Computed values

| crystal | case | theory | remark | d$_{min}$(Al–N) [Å] | maximum Al–N bond length [Å] | distance from surface Al to the bonded O atom of the adsorbate [Å] |
|---|---|---|---|---|---|---|
| AlN(10$\bar{1}$0) (clean surface) | surface Al atom (bonded to 3 N, and to O of the adsorbate; 0.1 Å above the adsorbate-free surface's top heavy atom) beside intact adsorbed hexafluoroacetylacetone (enol), coverage = 1.08/nm2 | r2SCAN+rVV10 | at best metastable, as a reacted form is lower | 1.86 | 2.01 | 1.79 |